DFT results

With hybrid DFT (HSE06), we obtain for an Ir substitutional on Al in alpha-alumina in R-3c, #167 (charge +2, spin 1, about C1 symmetry, nucleus: Al with 6 O at 1.81 to 2.04 Å, 2.89 Å from the atom with the most spin) (remark: the isotropic part lacks core polarization) a ²⁷Al Fermi contact coupling A_iso of 7.08 MHz and an axial part b of the aluminum-27 hyperfine interaction (A∥ = A_iso + 2b) of 1.17 MHz.
With DD-PBE0 on HSE06 geometries, we obtain for a defect pair of a Ca substitutional on Al and a Sc substitutional on Al in aluminum nitride (AlN) (charge 0, spin 1/2, about C1 symmetry, nucleus: Al with 4 N at 1.86 to 1.90 Å, 1.9 Å from the atom with the most spin) (remark: the isotropic part lacks core polarization) a ²⁷Al Fermi contact coupling A_iso of -27.3 MHz and an axial part b of the aluminum-27 hyperfine interaction (A∥ = A_iso + 2b) of 0.83 MHz.
Calculations on Al on Si's site next to interstitial Na in α-quartz SiO2 in P3221 (charge -1, spin 1/2, about C1 symmetry, nucleus: Al with 4 O at 1.71 to 1.78 Å, part of the defect, 3.24 Å from the atom with the most spin) with hybrid DFT (HSE06) (remark: this charge is never the stable one; the isotropic part lacks core polarization) yield a ²⁷Al Fermi contact coupling A_iso of 1.23 MHz and an axial part b of the aluminum-27 hyperfine interaction (A∥ = A_iso + 2b) of -0.27 MHz.
Calculations on Al on Ga's site next to Fe on Ga's site in wurtzite GaN in P63mc (charge 0, spin 5/2, about C1 symmetry, nucleus: Al with 4 N at 1.89 to 1.91 Å, part of the defect, 3.18 Å from the atom with the most spin) with r²SCAN on HSE06 geometries (remark: the isotropic part lacks core polarization) yield a ²⁷Al Fermi contact coupling A_iso of 2.73 MHz and an axial part b of the aluminum-27 hyperfine interaction (A∥ = A_iso + 2b) of 0.63 MHz.